Task: estimate the GFN1-xTB (tight binding) result for ordered Si0.5Ge0.5C (space group Cm, monoclinic) (remark: doubtful: it includes the strain energy of another functional's geometry).
Answer: SiC–GeC mixing energy (P63mc endmembers as reference) -87.99 meV/atom

Task: estimate the BEEF-vdW result for SiGe3C4 (space group Cm) (remark: doubtful: it includes the strain energy of another functional's geometry).
Answer: SiC–GeC mixing energy (P63mc endmembers as reference) 11.60 meV/atom

Q: What does PET-OMat-S (machine-learned potential) give for Si2GeC3 (space group Cm, monoclinic)?
A: The SiC–GeC mixing energy (P63mc endmembers as reference) is 6.538 meV/atom.